{"compound": "amorphous SiO2 surface at a coverage of 4.1 OH per nm²", "system": "O atom (in a molecule with no bond to the surface; bonded to C and Si; accepting an H bond from O) of intact adsorbed SiMe3(OEt), coverage 0.69 per nm²", "method": "r²SCAN on r²SCAN+rVV10 geometries", "remark": "one small patch, and a learned potential made the glass; the surface is metastable, as it has a lower form", "Bader charge of O (ground state) [e]": -1.39, "Bader charge of O (with the core hole, counting its charge) [e]": -0.80, "adsorbate's gain of Bader electrons with the core hole (which overstates the charge transfer)": 0.08}
{"compound": "hydroxylated monoclinic HfO2(-111) surface (2.3 terminal OH/nm², 2.3 bridging OH/nm²)", "system": "surface O atom (bonded to 3 Hf, and to Hf of the adsorbate; 1.2 Å below the adsorbate-free surface's top heavy atom) beside the adsorbed product of the step (O)2Hf(NMe2)2* + H2O → (O)2Hf(NMe2)(OH)* + HNMe2 (earlier: Hf(NMe2)4 binds at O-H and loses NMe2 as HNMe2, then the grafted group loses NMe2 as HNMe2 to another O-H), coverage 0.76 per nm²", "method": "r²SCAN on r²SCAN+rVV10 geometries", "remark": "the product may have lower forms", "Bader charge of O (ground state) [e]": -1.37, "Bader charge of O (with the core hole, counting its charge) [e]": -0.83}
{"compound": "a-Al2O3 (7.2 F/nm²)", "system": "surface O atom (bonded to Al, and to Si of the adsorbate; level with the adsorbate-free surface's top heavy atom) beside intact adsorbed SiF4, coverage 0.90 per nm²", "method": "r²SCAN on r²SCAN+rVV10 geometries", "remark": "one small patch, and a learned potential made the glass; the surface is metastable, as it has a lower form; at best metastable, as a reacted form is lower; a bond of the surface opens", "Bader charge of O (ground state) [e]": -1.60, "Bader charge of O (with the core hole, counting its charge) [e]": -0.86}